Computed values

With DFT-r2SCAN, we obtain for the (221) surface of Gd3AlO (space group Pm-3m) a work function of 3.1 eV. With DFT-r2SCAN, we obtain for a (102)-oriented surface of MoSi2-type Hf2Cu a work function of 4.0 eV. With DFT-r2SCAN, we obtain for a (010)-oriented surface of Zr2Se2S (space group C2/m) a work function of 4.3 eV. Calculations on a (01-11)-oriented surface of Pd4Cu3Al2 (space group P-3m1) with DFT-r2SCAN yield a work function of 4.5 eV. Calculations on a (001)-oriented surface of Ba2W2N5 (space group C2/m) with DFT-r2SCAN yield a work function of 1.4 eV. With DFT-r2SCAN, we obtain for a (213)-oriented surface of Fe5Co (space group P4/mmm) a work function of 4.1 eV. With DFT-r2SCAN, we obtain for a (211)-oriented surface of ZrTi2Sb (space group P4_2/mmc) a work function of 3.5 eV. Calculations on the (116) surface of D023 HfAl3 (space group I4/mmm) with DFT-r2SCAN yield a work function of 4.2 eV. With DFT-r2SCAN, we obtain for a (105)-oriented surface of Tb5AgTl4 (space group P4/mmm) a work function of 3.6 eV. Calculations on a (110)-oriented surface of tetragonal triiron boride (space group I-4) with DFT-r2SCAN yield a work function of 4.2 eV. Calculations on the (102) surface of Hf2NbAl (space group P4/mmm) with DFT-r2SCAN yield a work function of 4.3 eV. When Cr2B (phase not stated) is measured, the work function is 2.58 eV (298 K). Calculations on the (112) surface of Cr2B (space group I4/mcm) (no spin) with DFT-r2SCAN yield a work function of 4.0 eV. Calculations on a (100)-oriented surface of In4Sb3Se (space group I4/mmm) with r2SCAN+rVV10 yield a work function of 4.5 eV. With DFT-r2SCAN, we obtain for a (001)-oriented surface of InZr2S4 (space group P2/m) a work function of 3.9 eV. Calculations on a (001)-oriented surface of Sr7Pb3N2 (space group Pmna) with DFT-r2SCAN yield a work function of 2.1 eV. With DFT-r2SCAN, we obtain for the (10-12) surface of Lu2Pd3Ga (space group P-3m1) a work function of 3.8 eV. When Ru (P63/mmc) is measured, the work function is 4.6 eV (polycrystal). With DFT-r2SCAN, we obtain for a (10-12)-oriented surface of hcp ruthenium a work function of 4.6 eV. Calculations on a (100)-oriented surface of Sc6Co2In (space group Immm) with DFT-r2SCAN yield a work function of 2.9 eV. With DFT-r2SCAN, we obtain for the (010) surface of Sc4Pd2In5 (space group Pbam) a work function of 4.1 eV. With DFT-r2SCAN, we obtain for the (001) surface of Sr2OsTaO6 (space group C2/m) a work function of 3.4 eV. With r2SCAN+rVV10, we obtain for the (010) surface of Sc3As2S (space group Immm) a work function of 3.4 eV. Calculations on the (10-12) surface of Y2MgS3 (space group P-3m1) with DFT-r2SCAN yield a work function of 2.1 eV. Calculations on a (100)-oriented surface of FeAl3Si2 (space group Pbcn) (without spin polarization) with DFT-r2SCAN yield a work function of 4.6 eV. Calculations on a (10-12)-oriented surface of MgAl2Si2 (space group P-3m1) with DFT-r2SCAN yield a work function of 3.7 eV. Calculations on a (110)-oriented surface of Sc3SiN (space group Cmcm) with DFT-r2SCAN yield a work function of 2.8 eV. Calculations on a (301)-oriented surface of VRh4Pt4 (space group I4/mmm) with DFT-r2SCAN yield a work function of 5.2 eV. With DFT-r2SCAN, we obtain for a (111)-oriented surface of ScAu (space group Pm-3m) a work function of 3.2 eV. With DFT-r2SCAN, we obtain for a (211)-oriented surface of B2 ZrZn a work function of 3.8 eV. Calculations on a (01-11)-oriented surface of Li3MgAu2 (space group P-3m1) with DFT-r2SCAN yield a work function of 3.0 eV. With DFT-r2SCAN, we obtain for a (101)-oriented surface of LaIrCu (space group Pnma) a work function of 2.8 eV. With DFT-r2SCAN, we obtain for a (11-2)-oriented surface of LaPtAu2 (space group C2/c) a work function of 3.6 eV. With DFT-r2SCAN, we obtain for a (10-11)-oriented surface of Li7In2 (space group P-3m1) a work function of 2.9 eV.